Calculated properties

| Compound | Space group | Case | Functional | Mean outward shift of the defect site's first shell of neighbours [Å] | Largest shift of a host atom [Å] |
|---|---|---|---|---|---|
| Rh3InPbS2 | R-3m | Rh(S)⁰, supercell size: 28 atoms | r2SCAN | -0.030 | 0.311 |
| Al4P2AsSb | I-4 | Va(P)⁰ (site 1 of 2), supercell size: 40 atoms | r2SCAN | -0.190 | 0.381 |
| ZrTi2Al5 | C2/m | Va(Zr)⁰, supercell size: 32 atoms | r2SCAN | -0.060 | 0.117 |
| Nb2MoCrN4 | Pm | Va(N)⁰ (next to 3 Cr and 3 Nb), supercell size: 32 atoms | r2SCAN | 0.021 | 0.079 |